First-principles data

With rVV10, we obtain for Pb2As2S3Po2 [P-3m1] a bulk modulus of 45 GPa. With DFT-r2SCAN, we obtain for rhombohedral C2La3 [R-3m, #166] (at 5 GPa) an a of 3.716 Å, a unit cell dimension c of 29.25 Å, a ρ_calc of 6.277 g/cm^3, a ⟨dNN⟩ of 2.541 Å and a mean distance between the La site and its first-shell neighbors of 2.625 Å. With DFT-HSE06, we obtain for monoclinic AgCo6Cu [C2/m, #12] (remark: doubtful: the cell isn't fully relaxed) a net spin moment of 1.50 μB/atom. Calculations on tetragonal ordered Mg0.25Cd0.25Zn0.5S [I-4m2, #119] with DFT-HSE06 yield a calculated Eg^dir of 2.000 eV. With DFT-r2SCAN, we obtain for tetragonal Al2CoNi3 [P4mm, #99] (remark: doubtful: it includes the strain energy of another functional's geometry) a formation energy from the elements of -0.37 eV atom⁻¹. With DFT-PBEsol, we obtain for tetragonal Ge3Y [I4/mmm, #139] a lowest zone-centre optic mode frequency (negative when imaginary) of 42.89 cm^-1. With DFT-PBEsol, we obtain for Ba2ZnWO6 [Fm-3m] a formation energy from the elements of -2.57 eV atom⁻¹. Calculations on monoclinic ordered Ta0.5Nb0.5VGe0.5Si0.5 [Pm, #6] with PET-OMat-S (machine-learned potential) yield an atomic volume of 15.2 A^3/atom. Calculations on monoclinic Hf5Se2Te6 [C2/m, #12] with DFT-PBEsol yield an a of 13.12 Å, a b-axis length of 7.857 Å, a unit cell dimension c of 9.330 Å, a ρ_calc of 8.659 g/cm^3, a ⟨dNN⟩ of 2.742 Å and a lattice angle β of the conventional cell of 133.6 °. Calculations on trigonal AsCd6Na3P5Rb3 [P31m, #157] with DFT-r2SCAN yield an average electron effective mass of 0.08 m₀. With r2SCANh, we obtain for rhombohedral H4SeY2 [R-3m, #166] a calculated VBM–CBM gap of 2.08 eV. With HSEsol, we obtain for Ru8Ga [I4/mmm] (on the lattice of Cu8Ga) a DOS within ~0.2 eV of EF of 0.479 states/eV per atom. Calculations on tetragonal CdHfN2 [I41/amd, #141] with HSEsol yield an average electron effective mass of 0.23 m₀. With DFT-PBEsol, we obtain for AgTmSe2 [R-3m] (on the lattice of NaTmSe2) a net spin moment of 0.45 μB/atom. Calculations on orthorhombic BCuTi [Cmcm, #63] with RPA@r2SCAN yield a total energy with respect to the P-3m1 structure of -163.9 meV/atom. With DFT-HSE06, we obtain for tetragonal La2MnNi3Pb4 [P-4m2, #115] (remark: not the ground state) a net spin moment of 0.42 μB/atom. With r2SCANh, we obtain for orthorhombic BaBrS [Immm, #71] a calculated VBM–CBM gap of 3.40 eV. Calculations on Ti9Mn3CN2 [P-3m1] with DFT-r2SCAN yield a ρ_calc of 4.963 g/cm^3, a ⟨dNN⟩ of 2.236 Å, an a of 5.853 Å, a unit cell dimension c of 7.168 Å and an average of the 12 shortest interatomic distances from the Mn site of 2.927 Å. With DFT-PBEsol, we obtain for Au5Ag4Bi [P3m1] a DOS within ~0.2 eV of EF of 0.301 states/eV per atom. Calculations on trigonal ordered Cs0.5K2.5P [P3m1, #156] with DFT (LDA) yield an elastic stiffness coefficient c33 of 41.46 GPa, an elastic stiffness coefficient c44 of 6.60 GPa, a Poisson's ratio (Hill) of 0.316, a speed of sound (longitudinal, polycrystalline) of 3.533 km s⁻¹, a transverse elastic wave velocity in the polycrystal of 1.832 km s⁻¹ and a Debye characteristic temperature from elastic data of 190.3 K. With DFT-r2SCAN, we obtain for tetragonal C2LuNi [P4/nmm, #129] a bulk modulus of 192 GPa. Calculations on rhombohedral Ca4NiO6 [R-3c, #167] with DFT-PBEsol yield an average electron effective mass of 1.68 m₀. With Hartree-Fock, we obtain for monoclinic O8P2PbTi [C2/m, #12] (on the lattice of CaTiP2O8) a calculated Eg^dir of 11.98 eV. With DFT-r2SCAN, we obtain for Y2HfO5 [Cmcm] an atomic volume of 15.4 A^3/atom.